Simulation summary

PBEsol run on MoNb₂O₈W (Pmmm) finished: density = 7.269 g/cm³, mean distance to the nearest neighbour = 1.990 Å, lattice constant a = 2.789 Å, lattice constant b = 6.962 Å, lattice constant c = 6.984 Å, mean distance from the Mo site to its 6 nearest neighbours = 2.037 Å